formula & system & method & remark & energy above the wurtzite phase [meV per formula unit] \\
\hline
cubic zinc-blende AlN with 12.5% of the cations substituted by Be and 12.5% by Sn & unstressed, disorder represented by a single Al$_{36}$Be$_6$Sn$_6$N$_{48}$ quasirandom cell & r²SCAN & not checked against measurements & 4.8 \\
(Mg, Ge) co-doped layered hexagonal GaN with 12.5% Mg and 12.5% Ge on the cation sites, layers held flat & unstressed, disorder represented by a single Ga$_{36}$Mg$_6$Ge$_6$N$_{48}$ quasirandom cell & r2SCAN+rVV10 & not checked against measurements & 414.4 \\
zinc blende Zn$_{0.67}$Mg$_{0.33}$O doped with Sc on 12.5% of cation sites, charge-compensated by cation vacancies on 6.25% of cation sites & unstressed, disorder represented by a single Zn$_{23}$Mg$_{16}$Sc$_6$O$_{48}$ quasirandom cell & HSE06 on r2SCAN+rVV10 geometries & not checked against measurements & 20.9 \\
zinc blende AlN with Be on 25% of the cation sites and Ge on 25% of the cation sites & stress-free, one quasi-random Al24Be12Ge12N48 cell & DFT-LDA & not checked against measurements & 14.7 \\
rock-salt AlN co-doped with 4.17 at.% B and 4.17 at.% Y (cation basis) & unstressed, disorder represented by a single Al$_{44}$B$_2$Y$_2$N$_{48}$ quasirandom cell & r2SCAN+rVV10 & this method missed its lab check & 352.9 \\
h-BN-like ZnO with 12.5% Al and 6.25% compensating vacancies on the cation sublattice, constrained to be planar & unstressed, disorder represented by a single Zn$_{39}$Al$_6$O$_{48}$ quasirandom cell & HSE06 on r2SCAN+rVV10 geometries & not checked against measurements & 77.6 \\
rock-salt GaN co-doped with 8.33 at.% Be and 8.33 at.% Ti (cation basis) & unstressed, disorder represented by a single Ga$_{40}$Be$_4$Ti$_4$N$_{48}$ quasirandom cell & HSE06 on r2SCAN+rVV10 geometries & the same calculation in r2SCAN+rVV10 missed its lab check & 795.4 \\
cubic zinc-blende AlN with 25% of the cations substituted by Mg and 25% by Sn & unstressed, disorder represented by a single Al$_{24}$Mg$_{12}$Sn$_{12}$N$_{48}$ quasirandom cell & HSE06 on r2SCAN+rVV10 geometries & not checked against measurements & 32.7 \\